1. a-GaZnO (Ga:Zn = 5:1), O atom (bonded to 3 Ga; 2.82 Å from the defect) at an O vacancy (charge 0; the missing O was bonded to 3 Ga; nearest metals Ga at 1.5 Å, Ga at 1.7 Å, Ga at 2.4 Å, Ga at 3.1 Å and Ga at 3.4 Å): r2SCAN (remark: such values missed their lab check; a learned potential made the glass) oxygen-17 quadrupolar coupling C_Q 3.46 MHz, η$_{Q}$ 0.63
2. amorphous In-Ga-Zn oxide (In:Ga:Zn = 1:4:1), O atom (bonded to 2 In and 2 Ga; to 1 In, 2 Ga and 1 Zn without the defect; 3.00 Å from the defect) at an O vacancy (charge 0; the missing O was bonded to 1 In and 2 Ga; nearest metals In at 1.2 Å, Ga at 1.6 Å, Ga at 3.2 Å, Ga at 3.3 Å and Ga at 3.4 Å): LAK on r²SCAN geometries (remark: such values missed their lab check; a learned potential made the glass; includes a lasting rearrangement of the glass) oxygen-17 quadrupolar coupling C_Q -4.48 MHz
3. amorphous indium gallium zinc oxide with an atomic ratio of In:Ga:Zn = 3:2:1, O atom (bonded to 2 In, 1 Ga and 1 Zn; 3.15 Å from the defect) at interstitial H (charge -1; as H on metal; nearest metals In at 1.8 Å, In at 1.9 Å, Zn at 3.0 Å, In at 3.2 Å and Ga at 3.2 Å): HSE06 on r²SCAN geometries (remark: such values missed their lab check; a learned potential made the glass; usually not the lowest form at this charge; includes a lasting rearrangement of the glass) oxygen-17 quadrupolar coupling C_Q -2.20 MHz
4. a-InZnO (In:Zn = 1:2), O atom (bonded to 3 In and 1 Zn; 2.74 Å from the defect) at interstitial H (charge -1; as a hydroxyl; nearest metals Zn at 2.2 Å, Zn at 2.4 Å, Zn at 2.5 Å, In at 2.7 Å and In at 2.7 Å): LAK on r²SCAN geometries (remark: such values missed their lab check; a learned potential made the glass; metals trap two of the electrons, and in HSE06 such forms are almost never as stable as charge +1; includes a lasting rearrangement of the glass) oxygen-17 quadrupolar coupling C_Q 2.46 MHz
5. a-GaZnO (Ga:Zn = 2:1), O atom (bonded to 3 Ga; 3.07 Å from the defect) at interstitial H (charge +1; as a hydroxyl; nearest metals Ga at 2.4 Å, Ga at 2.4 Å, Ga at 2.6 Å, Ga at 2.9 Å and Ga at 2.9 Å): HSE06 on r²SCAN geometries (remark: such values missed their lab check; a learned potential made the glass; includes a lasting rearrangement of the glass) oxygen-17 quadrupolar coupling C_Q 5.70 MHz
6. a-InZnO (In:Zn = 5:1), O atom (bonded to 1 In and 3 Zn; 3.21 Å from the defect) at an O vacancy holding one H (charge +1; as H on metal; the missing O was bonded to 3 In and 1 Zn; nearest metals In at 2.1 Å, In at 2.2 Å, In at 2.6 Å, Zn at 3.3 Å and In at 3.4 Å): HSE06 on r²SCAN geometries (remark: such values missed their lab check; a learned potential made the glass) oxygen-17 quadrupolar coupling C_Q 3.20 MHz
7. amorphous indium gallium zinc oxide with an atomic ratio of In:Ga:Zn = 1:3:6, O atom (bonded to 1 In, 1 Ga and 2 Zn; 3.89 Å from the defect) at an O vacancy with one H 3.6 Å away (charge -1; as H on metal; the missing O was bonded to 4 Zn; the metals nearest to the vacant site are Zn at 1.6 Å, In at 1.6 Å, Zn at 1.9 Å, Zn at 3.3 Å and Zn at 3.5 Å): r2SCAN (remark: such values missed their lab check; a learned potential made the glass; metals trap two of the electrons, and in HSE06 such forms are almost never as stable as charge +1) oxygen-17 quadrupolar coupling C_Q -3.32 MHz, η$_{Q}$ 0.71
8. Ga$_{2}$O$_{3}$ with an amorphous structure, O atom (bonded to 3 Ga; 2.76 Å from the defect) at interstitial H (charge +1; as a hydroxyl; nearest metals Ga at 2.4 Å, Ga at 2.4 Å, Ga at 2.5 Å, Ga at 2.5 Å and Ga at 2.6 Å): HSE06 on r²SCAN geometries (remark: such values missed their lab check; a learned potential made the glass) oxygen-17 quadrupolar coupling C_Q 4.66 MHz